Formula & Case & Theory & Remark & Result \\
\hline
bare W(110) surface & reaction C4H12NSi* + H2 → C4H13NSi + H* at a full inhibitor layer of bis(dimethylamino)dimethylsilane (bound by SiMe2(NMe2)2 → SiC4H12N* + C2H6N*; 1.3 per nm²), 1.48 nm² cell, gas at 10 Pa & transition-state theory on rev-vdW-DF2//r2SCAN+rVV10 & r2SCAN+rVV10 missed its lab check on layers' densities and losses; the adsorbed product is no minimum; the loss may only thin the layer; the products lie above the transition state; the saddle covers only an earlier part of the step; the saddle may be that of another motion & base-10 logarithm of the per-site net rate in s⁻¹ at 150 °C, assuming no competing reactions -9.6; base-10 logarithm of the per-site net rate in s⁻¹ at 250 °C, assuming no competing reactions -4.2; base-10 logarithm of the per-site net rate in s⁻¹ at 350 °C, assuming no competing reactions -1.9; base-10 logarithm of the per-site net rate in s⁻¹ at 450 °C, assuming no competing reactions -0.4 \\
amorphous Al2O3 with 7.2 OH per 100 Å² of surface & reaction [C6H6N]* + MoCl5 → Cl* + [C6H6N]MoCl4 at a full inhibitor layer of aniline (bound by aniline + OH* → C6H6N* + H2O; 4.5 per nm²), less one molecule per cell,, 1.11 nm² cell, gas at 10 Pa & transition-state theory on HSE06-D3(BJ)//r2SCAN+rVV10 & not checked against measurements; from a constrained structure, not a true saddle; one patch of a glass that a learned potential made; the slab has a lower form; with estimated vibrations & base-10 logarithm of the per-site net rate in s⁻¹ at 250 °C, assuming no competing reactions 3.4; base-10 logarithm of the per-site net rate in s⁻¹ at 400 °C, assuming no competing reactions 2.2; base-10 logarithm of the per-site net rate in s⁻¹ at 550 °C, assuming no competing reactions 1.4 \\
bare Mo(110) surface & reaction [C6H12BO2]* + MoCl5 → Cl* + [C6H12BO2]MoCl4* at a full inhibitor layer of pinacolborane (bound by HBpin → BC6H12O2* + ½ H2; 2.6 per nm²), 1.54 nm² cell, gas at 10 Pa & transition-state theory on optB88-vdW//r2SCAN+rVV10 & not checked against measurements; each molecule is taken to wait as the bound ion; from a constrained structure, not a true saddle; the adsorbed precursor is ionized, so this holds only at about one per cell; the final products' energy is unknown; with estimated vibrations & base-10 logarithm of the per-site net rate in s⁻¹ at 250 °C, assuming no competing reactions -24.3; base-10 logarithm of the per-site net rate in s⁻¹ at 400 °C, assuming no competing reactions -16.2; base-10 logarithm of the per-site net rate in s⁻¹ at 550 °C, assuming no competing reactions -12.2 \\
methylated amorphous SiO2 with 2.8 × 10¹⁴ Si-CH3/cm² and 1.4 × 10¹⁴ OH/cm² (SiOCH model) & reaction OH* + aniline → NHPh* + H2O, 1.45 nm² cell, gas at 10 Pa & transition-state theory on optB88-vdW//r2SCAN+rVV10 & r2SCAN+rVV10 missed its lab check on sticking probabilities; one patch of a glass that a learned potential made; the slab may have a lower form; with estimated vibrations & base-10 logarithm of the per-site net rate in s⁻¹ at 150 °C, assuming no competing reactions -9.5; base-10 logarithm of the per-site net rate in s⁻¹ at 250 °C, assuming no competing reactions -8.0; base-10 logarithm of the per-site net rate in s⁻¹ at 350 °C, assuming no competing reactions -6.9; base-10 logarithm of the per-site net rate in s⁻¹ at 450 °C, assuming no competing reactions -6.2 \\